With linear response in PBEsol, we obtain for W2MoTc (Fm-3m) a total EPC strength of 0.86.

Calculations on BaGaSi (P63/mmc) with linear response in PBEsol yield a total EPC strength of 1.13.

With linear response in PBEsol, we obtain for LiSc2Ru (Fm-3m) a total EPC strength of 0.36.

With linear response in r²SCAN, we obtain for Ir2As (Fm-3m) a total EPC strength of 0.22.